PBEsol gives the band of the umbrella of CH3 bonded to Al (one mode per cell) at the reacting site before the step Cl* + AlMe2* → AlMe2Cl (earlier: AlMe2Cl monomer dissociates at its bond to Cl) on clean Ir(111) surface (slab model with a cell area of 1.0 nm²) (remark: not checked against measurements) an IR intensity per cell with the field normal to the surface of 5.1 km/mol.

r2SCAN+rVV10 gives the band of the bend of CH bonded to two C and Ru (mixed with the C-C stretch of CH bonded to two C and Ru; the 4th highest in wavenumber of 6 such; 2 modes per cell) at the reacting site after the step O-H* + RuCpEt(CO)2 → O-Ru(C5H5)(CO)2* + C2H6 on OH-terminated α-cristobalite SiO₂(101) with 4.9 single Si-OH groups per nm² (slab model with a cell area of 1.6 nm²) (remark: not checked against measurements; the product may have lower forms) an IR intensity per cell with the field normal to the surface of 4.7 km/mol.

PBEsol gives the band of the C-C stretch of CH3 bonded to C (mixed with the rock of CH3 bonded to C; the highest in wavenumber of 3 such; 3 modes per cell) at the reacting site after the step Hf(NEtMe)4 → Hf(NEtMe)3* + NEtMe* on p(2×2) asymmetric-dimer phase of bare Si(100) (slab model with a cell area of 1.2 nm²) (remark: not checked against measurements; the product may have lower forms) an IR intensity per cell with the field normal to the surface of 0.3 km/mol.

rev-vdW-DF2 gives the band of the rock of CH2 bonded to C and N (mixed with the rock of CH3 bonded to C; rock of CH3 bonded to N; the higher in wavenumber of 2 such; one mode per cell) at the reacting site after the step N-Hf(NH2)(NEtMe)2* + NH3 → N-Hf(NH2)2(NEtMe)* + HNEtMe (earlier: Hf(NEtMe)4 binds at N-H and loses NEtMe as HNEtMe, then NH3 replaces the grafted group's NEtMe with NH2, releasing HNEtMe) on β-Si₃N₄(0001) with 6.0 NH₂/nm² and 6.0 NH/nm² (slab model with a cell area of 1.5 nm²) (remark: not checked against measurements; the product may have lower forms) an IR intensity per cell with the field normal to the surface of 1.3 km/mol.

r2SCAN+rVV10 gives the band of the twist of CH2 bonded to C and two Ru (one mode per cell) at the reacting site after the step Et* → CH2=CH2* + H* (earlier: Et is adsorbed alone) on clean Ru(0001) surface (slab model with a cell area of 1.0 nm²) (remark: not checked against measurements; the product may have lower forms) an IR intensity per cell with the field normal to the surface of 2.2 km/mol.

r2SCAN+rVV10 gives the band of the bend of OH bonded to Ga and In (mixed with the bend of OH bonded to two Zn; the 4th highest in wavenumber of 4 such; 2 modes per cell) at the reacting site before the step O-SiH2(NEt2)* + H2O → O-SiH2(OH)* + HNEt2 (earlier: SiH2(NEt2)2 binds at O-H and loses NEt2 as HNEt2) on a-InGaZnO₄ with 6.9 surface OH sites per nm² (slab model with a cell area of 1.2 nm²) (remark: not checked against measurements; one small patch, and a learned potential made the glass) an IR intensity per cell with the field normal to the surface of 25 km/mol.

rev-vdW-DF2 predicts that the band of the scissor of NH2 bonded to two Hf (3 modes per cell) at the reacting site before the step N-H* + HfCl4 → N-HfCl3* + HCl on amine-functionalized monoclinic HfO₂(001) (3.8 bridging NH₂ per nm², 3.8 bridging OH per nm²) (slab model with a cell area of 1.1 nm²) (remark: not checked against measurements) has an IR intensity per cell with the field normal to the surface of 62 km/mol.

r2SCAN+rVV10 predicts that the band of the bend of H bonded to Ge and Si (the higher in wavenumber of 2 such; one mode per cell) at the reacting site after the step SiH3* → SiH* + H2(g) (at two bonded surface atoms (Ge-SiH3 and Ge-H)) on Ge(110) covered with hydrogen except at the reacting site (slab model with a cell area of 1.4 nm²) (remark: not checked against measurements; the product may have lower forms) has an IR intensity per cell with the field normal to the surface of 0.1 km/mol.

rev-vdW-DF2 predicts that the band of the rock of CH3 bonded to C (mixed with the twist of CH2 bonded to C and Zn; wag of CH2 bonded to C and Zn; the lower in wavenumber of 2 such; 2 modes per cell) at the reacting site after the step O-SiMe3* + ZnEt2 → O-ZnEt* + SiMe3Et (earlier: SiMe3(NMe2) binds at O-H and loses NMe2 as HNMe2) on hydroxylated α-Al₂O₃(0001) slab bearing 15.3 bridging OH per square nanometer of surface (slab model with a cell area of 1.4 nm²) (remark: not checked against measurements; the product may have lower forms) has an IR intensity per cell with the field normal to the surface of 0.7 km/mol.

PBEsol gives the band of the N-H stretch of NH bonded to C and two W (one mode per cell) at the reacting site after the step aniline → NHPh* + H* (aniline dissociates at a bond to H) on clean W(110) surface (slab model with a cell area of 1.1 nm²) (remark: not checked against measurements; the product may have lower forms) an IR intensity per cell with the field normal to the surface of 3.9 km/mol.

rev-vdW-DF2 gives the band of the up-and-down vibration of H bonded to three Mo (mixed with the in-plane vibration of H bonded to three Mo; one mode per cell) at the reacting site after the step NH3 → NH2* + H* (NH3 dissociates at a bond to H) on bare Mo(110) (1.1 nm² cell) (remark: not checked against measurements; the product may have lower forms) an IR intensity per cell with the field normal to the surface of 0.4 km/mol.